clean (001) surface of silicon with 2×1 periodicity, reaction Ge2H6(g) → Ge2H5* + H* (dissociative adsorption; Ge2H5 goes to the Ge atom and H to the Si atom) at neighbouring atoms of two dimers in one row (bare Si and bare Ge), in-plane supercell area 2.36 nm²; r2SCAN+rVV10; transition-state interatomic distance of the Ge–Ge bond made in the reaction: 3.05 Å; transition-state interatomic distance of the H–Si bond made in the reaction: 1.76 Å; transition-state interatomic distance of the Ge–H bond broken in the reaction: 1.73 Å; lower bound on the TS imaginary frequency: 127 cm-1
clean TiN(100) vs. a-SiO₂ with 4.1 OH/nm², initial uptake of (2,4-dimethylpentadienyl)(ethylcyclopentadienyl)ruthenium after the inhibitor acetic acid (100 Pa; a full layer wherever it stays), precursor pressure at the surface 10 Pa; transition-state theory on rev-vdW-DF2//r2SCAN+rVV10 (no better than guessing on published processes) (remark: this method missed its lab check on sticking probabilities; first steps on ideal surfaces, not a film's selectivity; one patch of a glass that a learned potential made; the slab has a lower form; this approach missed its lab check on selectivity; uptake on SiO2 is rough; uptake on TiN(100) may be too low); decimal log of the ratio of uptake rates on TiN(100) and on SiO₂ at 150 °C: -51.1
amorphous In-Ga-Zn-O (In:Ga:Zn = 3:2:1), O atom (bonded to 3 In and 1 Ga at 2.00 to 2.26 Å), defect-free, melt-quenched sample 1; r2SCAN with semicore states (remark: such values missed their lab check; a learned potential made the glass); ¹⁷O C_Q: -2.93 MHz
amorphous In-Ga-Zn-O (In:Ga:Zn = 1:2:1), O atom (bonded to 3 Ga at 1.83 to 2.03 Å), defect-free, melt-quenched sample 2; r2SCAN with semicore states (remark: such values missed their lab check; a learned potential made the glass); ¹⁷O C_Q: 5.23 MHz
wurtzite GaN with Ca on 8.33% of the cation sites and Ti on 8.33% of the cation sites, stress-free, one quasi-random Ga40Ca4Ti4N48 cell; DFT-r2SCAN (remark: not checked against measurements); electromechanical coupling factor kt²: 3.3 %
gaseous ZrO(OH)2, name: dihydroxooxozirconium; ωB97M-V//ωB97X-D3(BJ); O 2p character of the orbital vacated on vertical ionization: 83 %; Zr 4d character of the orbital vacated on vertical ionization: 8 %; rms radius of the orbital vacated by ionization without geometry relaxation: 1.4 Å
gas-phase electron-impact dissociative ionization FeH + e⁻ → H⁺ + Fe + 2e⁻; ωB97M-V//ωB97X-D3(BJ) (remark: not checked against measurements); thermodynamic energy threshold E_thr at 0 K: 15.51 eV
layered hexagonal Al₀.₈₃Sc₀.₁₇N alloyed with Lu (16.7% of the cation sublattice), flat layers imposed, zero stress, one Al₃₂Sc₈Lu₈N₄₈ special quasirandom structure (SQS); r2SCAN+rVV10 (remark: not checked against measurements); relative energy (wurtzite phase = 0): 126.0 meV per formula unit
adsorbate-free amorphous Al₂O₃, bis(ethylcyclopentadienyl)ruthenium adsorbed on a full inhibitor layer of (dimethylamino)trimethylsilane (bound by SiMe3(NMe2) → SiC4H12N* + CH3*; 0.9 per nm²), in-plane cell area 1.11 nm²; transition-state theory on r2SCAN+rVV10 (remark: not checked against measurements; one patch of a glass that a learned potential made; with estimated vibrations); Arrhenius parameter E_a of molecular desorption at 250 °C: 1.11 eV; log10(ν_des / s⁻¹) for desorption of the intact molecule at 250 °C: 18.2; log10 of the molecular desorption rate constant in s⁻¹ at 150 °C: 5.0; log10 of the molecular desorption rate constant in s⁻¹ at 250 °C: 7.6; log10 of the molecular desorption rate constant in s⁻¹ at 350 °C: 9.3
gas-phase negative ion formation via e⁻ + NO₂ → NO⁻ + O; PBE0-D3(BJ)//ωB97X-D3(BJ) (remark: not checked against measurements); thermodynamic energy threshold E_thr at 0 K: 3.17 eV
monoclinic ZrO2 (space group P21/c), vacancy of O, on the O site with 4 Zr neighbours at a mean 2.21 Å, net spin 0 μB at charge 0 and 1 μB at charge -1; DFT-r2SCAN (remark: such energies were too low in their lab check); vertical electron photoionization energy of the defect in charge state -1: 0.62 eV
wurtzite GaN with Zn on 12.5% of the cation sites and Mo on 4.17% of the cation sites, stress-free, one quasi-random Ga40Zn6Mo2N48 cell; DFT-HSE06 (remark: not checked against measurements); electromechanical coupling factor kt²: 1.2 %